First-principles data

With r2SCAN+rVV10, we obtain for an isolated slab with 8 metal-atom layers built from bulk P21/c HfO2 in the (110) orientation (+3% in-plane biaxial strain, unpassivated) (remark: not checked against measurements) a tension-positive in-plane stress of the strain-matched bulk in the direction of the 5.41 Å cell edge of 8.88 GPa, a bulk in-plane stress normal to the 5.41 Å cell axis at the film's strain (negative if compressive) of 12.03 GPa, an absolute in-plane shear stress of the equally strained bulk along the 5.41 Å lattice vector of 0.33 GPa, a surface stress σs parallel to the 5.41 Å side of the cell (+ tensile, − compressive) of -1.19 N/m, an in-plane surface stress normal to the 5.41 Å lattice vector (positive = tensile) of 1.17 N/m and an absolute shear surface stress along the 5.41 Å lattice vector of 0.21 N/m.